When the aqueous conversion of [MoO3(C3H2O4)(H2O)]²⁻ (distorted octahedral, singlet, ligand bound by 2 carboxyl O) to [MoO3(C3H2O4)]²⁻ (trigonal bipyramidal, singlet, ligand bound by 2 carboxyl O) (balanced by liquid water; ligand, in any protonation state: malonate) is calculated with LC-ωPBE-D3(BJ)/SMD//B3LYP-D4 with no outer waters (remark: not checked against measurements), the standard Gibbs free energy change at 25 °C is -8.5 kJ mol⁻¹.
We ran LC-ωPBE-D3(BJ)/SMD//B3LYP-D4 with no outer waters on the aqueous conversion of [Ga(CH3S)(H2O)5]²⁺ (octahedral, singlet, ligand bound by 1 thiol S) to [Ga(CH3S)(H2O)4]²⁺ (trigonal bipyramidal, singlet, ligand bound by 1 thiol S) (balanced by liquid water; ligand, in any protonation state: methanethiolate) (remark: not checked against measurements) and found that its standard Gibbs free energy change at 25 °C is 12.7 kJ mol⁻¹.
We ran LC-ωPBE-D3(BJ)/SMD//B3LYP-D4 with no outer waters on the aqueous conversion of [Ge(H2PO4)(OH)3(H2O)] (trigonal bipyramidal, singlet, ligand bound by 1 phosphoryl O, protonated at phosphoryl O ×2) to [Ge(H2PO4)(OH)3] (tetrahedral, singlet, ligand bound by 1 phosphoryl O, protonated at phosphoryl O ×2) (balanced by liquid water; ligand, in any protonation state: phosphate) (remark: not checked against measurements) and found that its standard Gibbs free energy change at 25 °C is -6.2 kJ mol⁻¹.
We ran PBE0-D3(BJ)/SMD//B3LYP-D4 with no outer waters on the aqueous conversion of [Ga(C6H4NO2)(H2O)4]²⁺ (octahedral, singlet, ligand bound by 1 carboxyl O and 1 ring N) to [Ga(C6H5NO2)(OH)(H2O)4]²⁺ (octahedral, singlet, ligand bound by 1 carboxyl O, protonated at ring N) (balanced by liquid water; ligand, in any protonation state: picolinate) (remark: not checked against measurements) and found that its standard Gibbs free energy change at 25 °C is 23.1 kJ mol⁻¹.
We ran PBE0-D3(BJ)/SMD//B3LYP-D4 with no outer waters on the aqueous conversion of [Sn(NH3)3(H2O)2]²⁺ (roughly square pyramidal, singlet) to [Sn(NH3)3]²⁺ (trigonal pyramidal, singlet) (balanced by liquid water) (remark: not checked against measurements) and found that its standard Gibbs free energy change at 25 °C is -7.3 kJ mol⁻¹.
When the aqueous conversion of [Cd(C6H4O2)(H2O)3] (distorted square pyramidal, singlet, ligand bound by 2 phenolic O) to [Cd(C6H5O2)(OH)(H2O)3] (trigonal bipyramidal, singlet, ligand bound by 1 phenolic O, protonated at phenolic O) (balanced by liquid water; ligand, in any protonation state: catecholate) is calculated with r2SCAN-D4/SMD//B3LYP-D4 with no outer waters (remark: not checked against measurements), the standard Gibbs free energy change at 25 °C is 22.1 kJ mol⁻¹.
We ran ωB97M-V/SMD//B3LYP-D4 with no outer waters on the aqueous conversion of [Ti(C5H8NO2)(OH)3(H2O)] (distorted octahedral, singlet, ligand bound by 1 amine N and 1 carboxyl O) to [Ti(C5H9NO2)(OH)4] (trigonal bipyramidal, singlet, ligand bound by 1 carboxyl O, protonated at amine N) (balanced by liquid water; ligand, in any protonation state: L-prolinate) (remark: not checked against measurements) and found that its standard Gibbs free energy change at 25 °C is 19.6 kJ mol⁻¹.
We ran LC-ωPBE-D3(BJ)/SMD//B3LYP-D4 with no outer waters on the aqueous conversion of [In(C6H6O7)(H2O)4]⁺ (pentagonal bipyramidal, singlet, ligand bound by 1 alcohol OH and 2 carboxyl O, protonated at carboxyl O and coordinated alcohol O) to [In(C6H6O7)(H2O)6]⁺ (pentagonal bipyramidal, singlet, ligand bound by 1 carboxyl O, protonated at alcohol O and carboxyl O) (balanced by liquid water; ligand, in any protonation state: citrate) (remark: not checked against measurements) and found that its standard Gibbs free energy change at 25 °C is 28.2 kJ mol⁻¹.